Simulation summary

Compound  Symmetry  System  Theory  Remark  Result
wurtzite ZnO  P63mc  Cu on Zn's site next to S on O's site, charge +1, spin 1, about Cs symmetry, nucleus: S with 1 Cu at 2.24 Å and 3 Zn at 2.29 Å, part of the defect, 2.24 Å from the atom with the most spin  PBEsol on HSE06 geometries  another electronic state than HSE06's  quadrupole coupling eQVzz/h of ³³S -16.2 MHz; net spin on the atom (in its Voronoi cell) 0.309 electrons
α-quartz SiO2  P3221, #154  O-site S complexed with Si-site Ga, charge +2, spin 1/2, about C1 symmetry, nucleus: S with 1 O at 1.58 Å and 1 Si at 2.35 Å, part of the defect and with the most spin  PBEsol on HSE06 geometries  the sign means little, as η is near 1  quadrupole coupling eQVzz/h of ³³S -36.3 MHz
beta-Ga2O3  C2/m  In on Ga's site next to S on O's site, charge +1, spin 1/2, on the O site with 3 Ga at a mean 1.91 Å and the Ga site with 6 O at a mean 2.00 Å, about C1 symmetry, nucleus: S with 2 Ga at 2.23 to 2.34 Å, 1 O at 2.39 Å and 1 In at 2.53 Å, part of the defect and with the most spin  DD-PBE0 on HSE06 geometries  this charge is never the stable one  quadrupole coupling eQVzz/h of ³³S -29.4 MHz; net spin on the atom (in its Voronoi cell) 0.476 electrons
C  Fd-3m, #227  substitutional S complexed with substitutional S, charge +1, spin 1/2, about C2h symmetry, nucleus: S with 3 C at 1.67 to 1.73 Å and 1 S at 1.70 Å, part of the defect and with the most spin, mean of 2 alike  HSE06 hybrid DFT  -  quadrupole coupling eQVzz/h of ³³S 11.3 MHz; field-gradient asymmetry η 0.51; net spin on the atom (in its Voronoi cell) 0.210 electrons; net s spin on the atom (in its PAW sphere) -0.001 electrons; net p spin on the atom (in its PAW sphere) 0.036 electrons; net d spin on the atom (in its PAW sphere) 0.127 electrons
monoclinic HfO2  P21/c  C on O's site next to S on O's site, charge +1, spin 1/2, on the O site with 3 Hf at a mean 2.08 Å and the O site with 3 Hf at a mean 2.08 Å, about C1 symmetry, nucleus: S with 1 C at 1.72 Å and 4 Hf at 2.42 to 3.06 Å, part of the defect, 1.72 Å from the atom with the most spin  r2SCAN on HSE06 geometries  -  quadrupole coupling eQVzz/h of ³³S -22.5 MHz; net spin on the atom (in its Voronoi cell) 0.109 electrons
4H-SiC  P63mc, #186  C-site vacancy complexed with C-site S, 4H polytype, charge +1, spin 1/2, on the hexagonal site of C and the quasi-cubic site of C, about Cs symmetry, nucleus: S with 4 Si at 2.15 to 2.44 Å, part of the defect, 3.48 Å from the atom with the most spin  DD-PBE0 on HSE06 geometries  -  quadrupole coupling eQVzz/h of ³³S 7.90 MHz; net spin on the atom (in its Voronoi cell) -0.001 electrons
GaN  -  Ga-site vacancy complexed with N-site S, charge +1, spin 3/2, about C3v symmetry, nucleus: S with 3 Ga at 2.29 Å, part of the defect, 3.04 Å from the atom with the most spin  DD-PBE0 on HSE06 geometries  the ground state is unsure  quadrupole coupling eQVzz/h of ³³S -0.42 MHz; net spin on the atom (in its Voronoi cell) 0.111 electrons